Within RPBE, methanol on the bare TiN(100) surface (coverage 0.86 per nm², intact) (remark: the program warned about an electronic state) is found to have a minimum O-Ti distance between adsorbate O and surface Ti of 2.45 angstrom.

Within rev-vdW-DF2, tBuOH adsorbed on bare C54-TiSi2(001) (coverage 0.64 per nm², intact) (remark: the thin slab distorts; the surface is metastable, as it has a lower form) is found to have a minimum O-Ti distance between adsorbate O and surface Ti of 2.16 angstrom.